Within r2SCAN meta-GGA, a Zn atom (bonded to 4 O; to 5 O without the defect; 2.98 Å from the defect) at interstitial H (charge -1; as H on metal; nearest metals Zn at 1.7 Å, In at 1.9 Å, Zn at 3.0 Å, Ga at 3.3 Å and Ga at 3.5 Å) in amorphous InGaZnO4 of low density (5.53 g/cm³) (remark: such values missed their lab check; a learned potential made the glass; usually not the lowest form at this charge; the sign means little, as η is near 1) is found to have a quadrupole coupling C_Q of ⁶⁷Zn of 18.6 MHz and a field-gradient asymmetry η of 0.96.